DFT results

Compound & Space group & System & Theory & Result \\
\hline
ZnNi$_{2}$O$_{4}$ & I4$_{1}$/a & - & Boltzmann equation in r2SCAN+U & mean fractional phonon linewidth ⟨Γ/ω⟩ at T = 300 K from r²SCAN+U 1.0 % \\
Ca$_{4}$Ag$_{2}$O$_{7}$ & P2$_{1}$/c & - & Boltzmann equation in r2SCAN+U & mean fractional phonon linewidth ⟨Γ/ω⟩ at T = 300 K from r²SCAN+U 21.6 % \\
Gd$_{3}$CuO$_{6}$ & P-1 & temperature: 300 & Boltzmann equation in r2SCAN+U & mean fractional phonon linewidth ⟨Γ/ω⟩ at T = 300 K from r²SCAN+U 2.8 %; proportion of κ$_{lat}$ carried by intermode tunnelling at 300 K calculated with r2SCAN+U 13.85 % \\
Fe4Cu3NdO12 & Im-3 & - & Boltzmann equation in r2SCAN+U & mean fractional phonon linewidth ⟨Γ/ω⟩ at T = 300 K from r²SCAN+U 1.5 % \\